Computed values

When Ta3TiC4 (Cmmm) is calculated with PBEsol, the density of states within about 0.2 eV of the Fermi level is 0.301 states/eV per atom. We ran PBEsol on NiCuAl2 (P4/mmm) (remark: without LO-TO splitting) and found that its top optical phonon is 357 cm⁻¹. When cubic BiK₃ (Fm-3m) is calculated with PBEsol, the lowest optical phonon at the zone centre (negative if imaginary) is 55.31 cm⁻¹. We ran PBEsol on Zn₅La (P6/mmm) and found that its resistivity from phonons at 300 K (in the basal plane) is 35.70 μΩ cm, its resistivity from phonons at 300 K (along c) is 22.34 μΩ cm, its electron-phonon coupling constant λ is 0.481 and its electrons' mean free path at 300 K is 6.685 nm.